Q: What does PBEsol on r²SCAN geometries give for one impact of a neutral 50 eV Xe atom on fluorinated monoclinic HfO2(-111), with 18.3 F per nm² (incident along the normal, aimed at a point 0.1 Å from the highest Hf atom, on a line that passes 0.54 Å from F 1.8 Å above the top and 0.10 Å from Hf at the top, slab at 0 K) (remark: not checked against measurements; a longer run might end differently; one trajectory, not a mean; too near zero to tell its sign)?
A: The ΔE from the pre-impact slab and free projectile to the relaxed slab and everything that left it, at rest is 1.22 eV.

Q: What does DFT (r2SCAN) give for one impact of a neutral 25 eV He atom on pristine W(100) (incident along the normal, on a line that passes 1.45 Å from W at the top and 1.35 Å from W 1.5 Å below the top, slab at 0 K) (remark: not checked against measurements; a longer run might end differently; one trajectory, not a mean)?
A: The residual energy change of the relaxed slab with the He and everything it emitted, at rest, versus the pristine slab and the isolated projectile is 6.04 eV.

Q: What does PBEsol on r²SCAN geometries give for one impact of a neutral 25 eV Ar atom on bare p(2×2)-reconstructed Si0.5Ge0.5(100) surface with buckled dimers (incident along the normal, aimed at a point 0.1 Å from the highest atom, which is Ge, on a line that passes 0.09 Å from Ge at the top and 1.84 Å from Ge 1.7 Å below the top, slab at 0 K) (remark: not checked against measurements; a longer run might end differently; one trajectory, not a mean)?
A: The ΔE from the pre-impact slab and free projectile to the relaxed slab and everything that left it, at rest is 2.88 eV.

Q: What does DFT (r2SCAN) give for one impact of a neutral 35 eV Ar atom on amorphous SiO2 with 1.4 free OH groups per nm² (incident along the normal, on a line that passes 0.34 Å from O 0.6 Å below the top and 1.46 Å from Si 1.2 Å below the top, slab at 0 K) (remark: not checked against measurements; one trajectory, not a mean; a learned potential made the glass)?
A: The residual energy change of the relaxed slab with the Ar and everything it emitted, at rest, versus the pristine slab and the isolated projectile is 2.74 eV.

Task: estimate the r²SCAN+rVV10 on r²SCAN geometries result for one impact of a neutral 75 eV Ar atom on pristine Mo(110) (incident along the normal, on a line that passes 0.87 Å from Mo at the top and 0.84 Å from Mo 2.1 Å below the top, slab at 0 K) (remark: not checked against measurements; not converged with the k-mesh; one trajectory, not a mean).
Answer: ΔE from the pre-impact slab and free projectile to the relaxed slab and everything that left it, at rest 8.58 eV

Task: estimate the r²SCAN+rVV10 on r²SCAN geometries result for one impact of a neutral 50 eV Ar atom on H/Si(111) at 1 ML on top Si sites with 5.2 H atoms per nm² swapped for F (incident along the normal, aimed at a point 0.1 Å from the highest Si atom, on a line that passes 0.10 Å from H 1.5 Å above the top and 0.10 Å from Si at the top, slab at 0 K) (remark: not checked against measurements; one trajectory, not a mean).
Answer: ΔE from the pre-impact slab and free projectile to the relaxed slab and everything that left it, at rest 9.84 eV